compound & system & method & remark & result \\
\hline
bare Ru(0001) & reaction MoO2Cl2 → MoO2Cl* + Cl* at a full inhibitor layer of (dimethylamino)trimethylsilane (bound by SiMe3(NMe2) → SiC5H14N* + ½ H2; 1.9 per nm²), less one molecule per cell,, 1.57 nm² cell & rev-vdW-DF2//r2SCAN+rVV10 & not checked against measurements & reaction energy with the products still adsorbed, referenced to the separated reactants -3.16 eV \\
bare Mo(110) & reaction [C5H7O2]* + Ru(tmm)(CO)3 → [C5H7O2]Ru(tmm)(CO)2* + CO (Ru(tmm)(CO)3 = tricarbonyl(trimethylenemethane)ruthenium) at a full inhibitor layer of acetylacetone (enol) (bound by Hacac → C5H7O2* + ½ H2; 3.3 per nm²), less one molecule per cell,, 1.54 nm² cell & rev-vdW-DF2//r2SCAN+rVV10 & not checked against measurements & reaction energy with the products still adsorbed, referenced to the separated reactants -0.08 eV; overall energy change of reaction from isolated reactants to isolated products 0.04 eV \\